DFT results

Calculations on InSeBr (P3m1) with OFR2 yield a theoretical minimum direct band gap of 1.873 eV.

Calculations on MoRu2Ni (P4/mmm) (under uniaxial strain of +1.6% in the [100] direction) with SevenNet-l3i5 (machine-learned potential) yield a strain energy Es of 2.111 meV/atom and an applied uniaxial stress (σ > 0 for tension) of 3.123 GPa.